Calculated properties

Crystal & Case & Method & Remark & ¹⁷O C_Q [MHz] & Asymmetry η_Q of the quadrupole coupling tensor \\
\hline
amorphous In-Ga-O with In:Ga = 1:2 & O atom (of a hydroxyl; neighbours Ga at 1.97 Å (which has 4 O), In at 2.21 Å (6 O), In at 2.42 Å (6 O); H at 0.995 Å; 1.0 Å from the defect) at interstitial H (charge +1; as a hydroxyl; nearest metals Ga at 2.3 Å, In at 2.6 Å, In at 2.6 Å, Ga at 2.7 Å and Ga at 2.7 Å) & r2SCAN & such values missed their lab check; a learned potential made the glass & -3.74 & 0.57 \\